When the Au<sub>Pd</sub> defect in PdSe [P-3m1] (substituted fraction x = 1/18) is calculated with SevenNet-0 (machine-learned potential), the substitution energy E<sub>sub</sub> is 0.85 eV.
When a nanosheet of Tl<sub>2</sub>O is calculated with DFT (LDA), the theoretical max. energy gap near E<sub>F</sub> is 0.624 eV and the theoretical energy separation between the highest filled and lowest empty states is 0.624 eV.
We ran TPSS on the neutral Vac<sub>Sn</sub> defect in SnGe<sub>3</sub> [R3m] (Sn-rich limit, 28-atom supercell) (remark: doubtful: it includes the strain energy of another functional's geometry) and found that its defect formation energy is 1.41 eV.
We ran DFT-PBE on In<sub>4</sub>Ni<sub>8</sub>ReMn<sub>3</sub> [Pm-3m] and found that its total magnetic moment per atom is 0.78 μB per atom.